Computed values

Q: What does r2SCAN give for CuAl<sub>2</sub>Se<sub>3</sub>I (space group Cm) (P = 4 GPa)?
A: The frequency of the lowest Γ-point optical mode (negative values denote imaginary frequencies) is 40.52 cm-1, the average high-frequency dielectric constant is 6.037 and the direction-averaged n(0) is 2.457.

Q: What does PBEsol give for Ta3Zr5 (space group P4/mmm) (on the lattice of Ta3Nb5)?
A: The density of states within about 0.2 eV of the Fermi energy is 1.514 states/eV per atom.

Task: estimate the MVS result for ordered In<sub>0.25</sub>Ga<sub>0.75</sub>P<sub>0.5</sub>As<sub>0.5</sub> (space group R3m) (+1.12% [0001]/[1-100] shear strain).
Answer: calculated minimum direct energy gap 1.408 eV

Task: estimate the PBEsol result for FeGaPb (space group F-43m) (remark: not the ground state).
Answer: magnetic moment 0.6 μB/atom

Q: What does PET-OMat-S+D3(BJ) (machine-learned potential) give for W2S3Te (space group P3m1)?
A: The frequency of the lowest Γ-point optical mode (negative values denote imaginary frequencies) is 25.66 cm-1.

Task: estimate the BLYP result for ordered Cs<sub>0.5</sub>Li<sub>0.5</sub>AgBr<sub>2</sub> (space group I222).
Answer: formation energy -1.3 eV atom⁻¹

Task: estimate the vdW-DF-cx result for Ag<sub>3</sub>Cu<sub>2</sub> (space group C2/m).
Answer: formation energy 0.1 eV atom⁻¹

Q: What does r2SCAN give for PbSi<sub>3</sub>CGe<sub>3</sub> (space group Pmm2)?
A: The formation energy is 0.3 eV atom⁻¹.

Task: estimate the r2SCAN result for ordered Cd<sub>0.2</sub>Hg<sub>0.8</sub>S<sub>0.8</sub>Se<sub>0.2</sub> (space group R3m) (remark: without LO-TO splitting).
Answer: ω<sub>max</sub>(Γ) 283 cm-1

Task: estimate the HSE06+D3(BJ) result for Au2BrI (space group P-421m) (remark: doubtful: it relaxed to a cell whose proportions differ from the given one's by over 8%).
Answer: frequency of the lowest Γ-point optical mode (negative values denote imaginary frequencies) 23.81 cm-1

Task: estimate the AK13 result for ThOsH6 (space group R-3m).
Answer: orientationally averaged effective hole mass (harmonic average) 2.591 m_0

Task: estimate the rigid-ion Morse (force field) result for Zn<sub>6</sub>SnO<sub>8</sub> (space group Fm-3m).
Answer: aggregate compressional wave velocity V<sub>P</sub> 6.022 km/s, polycrystalline shear wave velocity 3.420 km/s and Debye temperature derived from elastic moduli 522.4 K